Simulation summary

* cubic Cr2Co [Fd-3m]: AM05 E_form 0.28 eV atom⁻¹
* tetragonal BaBiO2I [I4mm]: HSE06 E_form -1.80 eV atom⁻¹
* hexagonal Mo2RuAl3 [P6_3/mmc]: PBEsol E_form -0.28 eV atom⁻¹
* VRh2Cu [Ama2]: vdW-DF-cx (remark: doubtful: it includes the strain energy of another functional's geometry) E_form -0.25 eV atom⁻¹
* PbSnSTe [C2/m]: LDA E_form -0.47 eV atom⁻¹
* tetragonal Zr3Pd2Zn [P4mm]: r²SCAN E_form -0.51 eV atom⁻¹
* orthorhombic ZrS [Cmcm]: PBEsol E_form -1.76 eV atom⁻¹
* tetragonal ordered Cs1.5Rb0.5Se [P-4m2]: PBEsol E_form -1.09 eV atom⁻¹
* K2Na2Cu4Te3Se [Cm]: HSE06 E_form -0.73 eV atom⁻¹
* Cs3La3S3Te2Se [Cm]: PBEsol+D3(BJ) E_form -1.77 eV atom⁻¹
* tetragonal CaPdAl6 [P4/mmm]: LAK E_form -0.36 eV atom⁻¹
* monoclinic IrSnSe [P2_1/c]: PBEsol E_form -0.44 eV atom⁻¹
* tetragonal Ba2AuCu [P4/mmm]: PET-MAD-S 1.6 (machine-learned potential) E_form -0.36 eV atom⁻¹
* monoclinic ordered ZrSe1.75S0.25 [Cm]: rVV10 E_form -1.36 eV atom⁻¹
* tetragonal LiCa2NTe [P4/mmm]: r²SCAN E_form -1.28 eV atom⁻¹
* hexagonal Ti3ZnO [P6_3/mmc]: HSE06 E_form -1.13 eV atom⁻¹
* BiGaO3 [R3c]: LAK (remark: doubtful: it includes the strain energy of another functional's geometry) E_form -1.72 eV atom⁻¹
* tetragonal HfCu4ZnAl2 [P4/mmm]: r²SCAN E_form -0.22 eV atom⁻¹
* monoclinic Ti4CO [P2/m]: HSE06 E_form -1.35 eV atom⁻¹
* Ba2PtCuN [P4/mmm]: MACE-MPA-0 (machine-learned potential) E_form -0.29 eV atom⁻¹
* monoclinic Be2Si2Bi3Sb [C2]: PBEsol+D3(BJ) E_form 0.29 eV atom⁻¹
* orthorhombic Li3TaSe2Te2 [Cmm2]: GAM E_form -0.61 eV atom⁻¹
* NiZnTe [F-43m]: PBEsol E_form -0.20 eV atom⁻¹
* hexagonal MgScRh [P-62m]: r²SCAN E_form -0.62 eV atom⁻¹
* orthorhombic ordered MoSi0.5Ge0.5 [Cmmm]: RPA@r2SCAN E_form 0.11 eV atom⁻¹
* rhombohedral Zn5SSe2Te2 [R3m]: HSE06 E_form -0.42 eV atom⁻¹
* orthorhombic Sc2GaP [Cmcm]: PET-OMat-S (machine-learned potential) E_form -1.04 eV atom⁻¹
* tetragonal WCo4Al3 [I4/mmm]: PBEsol E_form -0.42 eV atom⁻¹
* tetragonal BeAg2SnS4 [I-42m]: WC (remark: doubtful: it includes the strain energy of another functional's geometry) E_form -0.42 eV atom⁻¹
* rhombohedral Ga3AlP3Sb [R3m]: r2SCAN+D3(BJ) (remark: doubtful: it includes the strain energy of another functional's geometry) E_form -0.41 eV atom⁻¹
* monoclinic Pd3PtGe4 [Pm]: rSCAN (remark: doubtful: it includes the strain energy of another functional's geometry) E_form -0.44 eV atom⁻¹
* trigonal ScAgSe2 [P-3m1]: PBEsol E_form -1.10 eV atom⁻¹